Simulation summary

Formula & System & Method & Remark & Permittivity between fields of ±1 MV/cm (along b) & Polarization induced by 1 MV/cm (along b) [μC/cm²] & Energy density stored at 1 MV/cm (along b) [J/cm³] \\
\hline
TiO₂ in the anatase structure & stress-free, space group I41/amd, the ideal anatase cell's axes a ≤ b, single domain at 0 K and fixed strain & r²SCAN+rVV10 with PBEsol's Born charges and ε∞ & this method missed its lab check & 57.3 & 4.98 & 2.48 \\